* low-density a-InGaZnO4 (ρ = 5.24 g/cm³), O atom (of a hydroxyl; neighbours Zn at 1.97 Å (which has 4 O), In at 2.12 Å (4 O), In at 2.49 Å (6 O); H at 0.975 Å; 0.97 Å from the defect) at interstitial H (charge +1; as a hydroxyl; nearest metals Zn at 2.4 Å, In at 2.6 Å, In at 2.9 Å, In at 3.1 Å and Ga at 3.2 Å): LAK on r²SCAN geometries (remark: such values missed their lab check; a learned potential made the glass) quadrupole coupling C_Q of ¹⁷O -6.67 MHz, field-gradient asymmetry η 0.44
* reaction GaH3(g) + e⁻ → GaH2⁺(g) + H(g) + 2e⁻: ωB97M-V//ωB97X-D3(BJ) (remark: not checked against measurements) thermochemical threshold energy at 0 K 10.36 eV